First-principles data

1. Mg2C3 (Pnnm), In substituting for Mg, 1 in 16: DFT-r2SCAN a-axis length 5.299 Å, b-axis lattice constant 6.436 Å, c-axis length 3.722 Å, average bond length at the dopant site (5 nearest neighbors) 2.365 Å, lattice volume change on a per-atom basis 1.328 %
2. TiIrRhIn (#119), Sc at the Ti position, 1 of 8 replaced: DFT-r2SCAN a-axis length 4.249 Å, c-axis length 6.954 Å, average bond length at the dopant site (12 nearest neighbors) 2.866 Å, lattice volume change on a per-atom basis 0.746 %